DFT results

formula & symmetry & case & theory & mean atomic volume [Å³ per atom] \\
\hline
Ba3O9TaTi2 & P4/mmm & - & SevenNet-0 (machine-learned potential) & 13.6 \\
In4S3Te3 & C2/m & +2% (100) biaxial strain & r2SCAN+rVV10 & 28.3 \\
FeNi2O4 & Fd-3m & -1.5% (001) biaxial strain & SevenNet-0 (machine-learned potential) & 10.4 \\
Cu2CoAl & P-3m1 & +1.5% uniaxial strain along [0001] & DFT-PBE & 12.6 \\